Crystal  Symmetry  Method  Magnetization M [Bohr magnetons per atom]
LaBeSi  P-6m2  DFT (r2SCAN)  0.2
Zr3Nb4Zn  P4/mmm  DFT (r2SCAN)  0.0
SrPtIn  Pnma  DFT (r2SCAN)  0.0
monoclinic NaNbO$_{2}$(OH)$_{2}$  Pc  DFT-PBEsol  0.0
PdPtHfS6  P3m1  optB86b-vdW  0.0
tetragonal Rb$_{2}$HgBr$_{2}$F$_{2}$  I4/mmm  r2SCAN+rVV10  0.0
SnSbSe2Cl  R3m  r2SCAN+rVV10  0.0
hexagonal WCrP$_{2}$  P6$_{3}$/mmc  DFT-PBEsol  0.0